Calculated properties

r2SCAN+rVV10//rev-vdW-DF2 predicts that CF3C(O)2CC(CF3)O* → CF3C(O)CC(CF3)O* + O* on Rh(100) (remark: not checked against measurements) has a ΔE of reaction with adsorbates at infinite separation of -0.95 eV.
r2SCAN+rVV10//rev-vdW-DF2 gives the reaction Ir(cyclo[CCHCHCHCH])* → Ir* + cyclo[CCHCHCHCH]* on Al/Ir-terminated IrAl(110) precovered with 4.9 AlCl per nm² (1.02 nm² cell) (remark: this method puts whole depositions too far uphill; the layer rearranges into a higher form than its reference, and a lower one may exist; an adsorbed state may be short-lived) a ΔE of reaction with adsorbates at infinite separation of 0.93 eV.
rev-vdW-DF2//r2SCAN+rVV10 predicts that the etch step (*Ge)2GeBr2 + HF(g) → (*Ge)GeBr2F + *GeH (HF breaking the Ge-Ge back bond; once the site has reacted with 1 Br2) on Br-terminated Ge(111) with one Br per top-layer Ge atom (simulation cell with a 1.25 nm² cross-section parallel to the surface) (remark: not checked against measurements; an adsorbed atom starts beneath the surface; includes the strain of a crowded layer; its electronic state is in doubt; other bonds change too; the path was followed in a higher electronic state) has a ΔE_rxn (separated reactants → product) of -1.14 eV.
rev-vdW-DF2 gives the reaction CH3C(CH)O* → CH3C(C)O* + H* on Pt(111) (remark: not checked against measurements) a ΔE of reaction with adsorbates at infinite separation of -0.13 eV.
rev-vdW-DF2 on r2SCAN+rVV10 geometries gives the reaction Al-N + H2 → Al-H + H-N of one molecule with one Al-N bond in a-Al3O3N (minimum over the sampled bonds of this type) (remark: the same calculation in r2SCAN+rVV10 missed its lab check on reaction energies; a learned potential made the glass; the search is unsure in glasses with a metal) a ΔE_rxn (vs. free molecule + empty glass, negative = favourable) of 0.26 eV.
r2SCAN+rVV10//rev-vdW-DF2 gives bond cleavage in CH3NH2* yielding CH3* and NH2* on the Sc/Si-terminated (010) facet of ScSi (axes chosen so that c < a < b) (remark: not checked against measurements) a ΔE of reaction with adsorbates at infinite separation of -1.24 eV.
RPBE//rev-vdW-DF2 gives the reaction CH2C(O)CHC(CH)O* + O* → CHC(O)CHC(CH)O* + OH* on Ir(100) (remark: not checked against measurements) a ΔE of reaction with adsorbates at infinite separation of -0.21 eV.
r2SCAN+rVV10 gives the reaction Cl* + H* → HCl(g) (recombinative desorption) at two top atoms that face each other across a trough (Al-Cl and As-H) on (110) face of AlAs, otherwise bare (calculated in a cell of 1.36 square nanometers) (remark: not checked against measurements) an energy of the separated products relative to the initial state of 1.53 eV.
rev-vdW-DF2 on r2SCAN+rVV10 geometries predicts that the reaction Al-O + HBr → Al-Br + H-O of one molecule with one Al-O bond in amorphous Al2SiO5 (mean over 3 typical bonds) (remark: the same calculation in r2SCAN+rVV10 missed its lab check on reaction energies; a learned potential made the glass; the search is unsure in glasses with a metal; many such bonds gave no path; at some sites the attacked bond doesn't fully break; at some sites the search may have missed a lower form) has a ΔE_rxn (vs. free molecule + empty glass, negative = favourable) of 1.41 eV.
RPBE//rev-vdW-DF2 gives CH2CHNH2* dissociation to CHCHNH2* and H* on NiSi(010) with mixed Ni/Si termination (indexed with b < a < c) (remark: not checked against measurements) a ΔE of reaction with adsorbates at infinite separation of 0.63 eV.
optB88-vdW//rev-vdW-DF2 gives the reaction Hf(MeCp)2(NH2)* → Hf(MeCp)(NH2)* + (MeCp)* on Hf/N-terminated HfN(100) (remark: this method puts whole depositions too far uphill) a ΔE of reaction with adsorbates at infinite separation of -0.57 eV.
rev-vdW-DF2//r2SCAN+rVV10 predicts that the etch step *RuBr + *Br → RuBr2(g) (the Ru is an adatom, and takes Br from the terrace) on RuAl(110), terrace coverage 1.0 Br/nm² (simulation cell with a 1.00 nm² cross-section parallel to the surface) (remark: not checked against measurements; its electronic state is in doubt; r2SCAN+rVV10's magnetism here may be an artefact; the open-shell product is less sure) has an energy of reaction with the products at infinite separation of 5.36 eV and a desorption energy (E_des) of the gas-phase product of 5.13 eV.